Calculated properties

MoSi$_2$ in #139, Mo randomly substituted for Si, Si-site fraction 18%, overall site fraction 12.2/100; PBEsol (remark: run without spin, though such a defect may be magnetic; a cell changed shape, which a film might not allow); N(E$_F$) 0.36 states/(eV atom)
InGaZnO$_4$ in the amorphous phase, O atom (bonded to 1 In, 1 Ga and 2 Zn; 3.96 Å from the defect) at an O vacancy holding one H (charge -1; as H on metal; the missing O was bonded to 3 In and 1 Ga; nearest metals In at 2.1 Å, In at 2.3 Å, Ga at 2.4 Å, In at 2.6 Å and Ga at 3.7 Å); r2SCAN (remark: such values missed their lab check; a learned potential made the glass; metals trap two of the electrons, and in HSE06 such forms are almost never as stable as charge +1; the sign means little, as η is near 1); ¹⁷O quadrupolar coupling constant C_Q -2.35 MHz; η$_Q$ 0.97
polar o-phase of ZrO$_2$ (Pca2₁), (111) film, biaxial strain ε = +1%, uniform switching, tetragonal pathway; r2SCAN+rVV10 (remark: this method missed its lab check; real films switch at far lower fields); forward-switching intrinsic E$_c$, from the steepest gradient of the energy–polarization path 10.3 MV/cm; backward-switching intrinsic E$_c$, from the steepest gradient of the energy–polarization path 10.4 MV/cm
single Ir_ad on Si(111) with all top-layer Si atoms singly F-terminated; transition-state theory on r2SCAN+rVV10 (remark: this method missed its lab check on barriers; it lies within the top layers, so is no ordinary adatom; may depend on the cell and k-mesh; an idealized termination); adatom hop rate per path along the easy diffusion direction at 25 °C 6.4e-23 s⁻¹; adatom hop rate per path along the easy diffusion direction at 100 °C 5.4e-16 s⁻¹; adatom hop rate per path along the easy diffusion direction at 250 °C 4.2e-08 s⁻¹; adatom hop rate per path along the easy diffusion direction at 400 °C 0.00099 s⁻¹
amorphous Si$_3$N$_4$ film surface with NH$_2$ and NH site densities of 4.3 and 4.3 nm⁻², respectively, reaction N-H* + Hf(NMe2)4 → N-Hf(NMe2)3* + HNMe2 (Hf(NMe2)4 = tetrakis(dimethylamido)hafnium) at a full inhibitor layer of HCOOH (bound by HCOOH + NH2* → CHO2* + NH3; 4.3 per nm²), simulation cell cross-section 1.16 nm²; optB88-vdW//r2SCAN+rVV10 (remark: not checked against measurements; its edge-sharing tetrahedra may be unusually reactive; one patch of a glass that a learned potential made; the slab has a lower form); adsorbed-product state energy with respect to the isolated reactants -1.46 eV
gas-phase reaction e + GaH$_3$(AsH$_3$) → GaH$_2$(AsH$_3$) + H⁺ + 2e; B2GP-PLYP-D3(BJ)//ωB97X-D3(BJ) (remark: not checked against measurements); 0 K thermochemical limit for the reaction 16.96 eV
VSi$_2$ in #180, V randomly substituted for Si, Si-site fraction 9%, overall site fraction 5.8/100; PBEsol; crystal density 4.90 g/cc; volume change relative to the perfect crystal with the same number of lattice sites (uncertainty at least 0.5 percentage points) 0.7 %
glassy HfF$_4$, reaction HfBr* + F* + SiBr4(g) → HfBr2* + SiFBr3(g) at a top Hf atom (originally bonded to 6 F), 1.39 nm^2 surface supercell; HSE06-D3(BJ)//r2SCAN+rVV10 (remark: not checked against measurements; one site of one small amorphous model); reaction energy of ligand uptake -0.28 eV
SiH4 adsorbed on Si-terminated C54-TiSi2(111) precovered with 3.7 N(CH3)2 per nm², 1.36 nm² cell; rev-vdW-DF2 (remark: this method missed its lab check on clean surfaces; an adsorbed state may be short-lived; it may split as it lands); binding energy to the surface (negative if bound) -0.24 eV
gas-phase dissociative ionization e⁻ + BMe2Et → BMeEt + CH3⁺ + 2 e⁻; PBE0-D3(BJ)//ωB97X-D3(BJ) (remark: not checked against measurements); 0 K thermochemical limit for the reaction 14.27 eV
interstitial H in amorphous In-Ga-Zn oxide (In:Ga:Zn = 3:1:1), 168-atom sample no. 5; r2SCAN (remark: a learned potential made the glass; not checked against measurements); mean O-site energy relative to the most stable form identified, over all O sites, +1 charge state 0.77 eV; standard deviation of the O-site energies, all sites, +1 charge state 0.36 eV
bare W(100), one impact of a neutral 25 eV He atom, incident along the normal, on a line that passes 0.81 Å from W at the top and 1.67 Å from W 1.5 Å below the top, slab at 0 K, depths below the host's highest atom, negative above it; r2SCAN molecular dynamics (remark: one trajectory, not a mean); projectile depth at 12.5 fs -0.20 angstrom; projectile depth at 14.6 fs -0.02 angstrom; projectile depth at 22.4 fs 0.34 angstrom; projectile depth at 27.5 fs 0.79 angstrom; projectile depth at 30.2 fs 0.42 angstrom; projectile depth at 41.2 fs -1.75 angstrom